DFT results

## cobalt silicide Co₃Si (Pm3̄m)
HSE06 results
energy of formation: -0.3 eV per atom

## AuSbO₂ (R3̄m)
SCAN results
energy of formation: -0.6 eV per atom

## CoNi7 (Fm-3m)
r²SCAN+rVV10 results
energy of formation: 0.0 eV per atom

## cesium thallium copper bromide CsTlCu₂Br₄ (I222)
PBEsol results
energy of formation: -0.8 eV per atom

## Au₂HgSnSSe₃ (Cm)
optB88-vdW results
energy of formation: -0.1 eV per atom

## Ba₄SrCdN₂Bi₂ (Cmmm)
AM05 results
energy of formation: -0.9 eV per atom

## lithium iron iodide LiFeI₄ (P2/m), in the ferromagnetic phase
r²SCAN+rVV10 results
energy of formation: -0.9 eV per atom

## Ba2Cu2Cd2Te5 (C2/m)
AM05 results
remark: doubtful: it includes the strain energy of another functional's geometry
energy of formation: -0.7 eV per atom